Computed values

1. Cs2TlNbSe4 (P212121): HSEsol calculated E$_{g}$ (direct) 2.87 eV, calculated band gap including spin-orbit coupling 2.73 eV, density 5.03 g/cc, energy relative to competing phases 12 meV/atom
2. B5O3N3 (Pmmn): HSE06 calculated E$_{g}$ (direct) 6.25 eV
3. YOsO$_{4}$ (P2/c, #13): HSE06 calculated E$_{g}$ (direct) 2.60 eV
4. barium hexafluorostannate (#216): r²SCAN calculated E$_{g}$ (direct) 6.66 eV
5. ZnSiO$_{3}$ (I$\bar{4}$m2, #119): HSE06 calculated E$_{g}$ (direct) 5.35 eV
6. Li$_{2}$Tc$_{4}$O$_{9}$ (C2/c, #15): HSE06 calculated E$_{g}$ (direct) 2.22 eV
7. Sr$_{7}$Cu$_{4}$Tc$_{6}$O$_{21}$ (C2/m, #12): r2SCAN+U calculated E$_{g}$ (direct) 1.13 eV
8. LiHg$_{2}$InS$_{4}$ (I$\bar{4}$2m, #121): HSE06 calculated E$_{g}$ (direct) 1.80 eV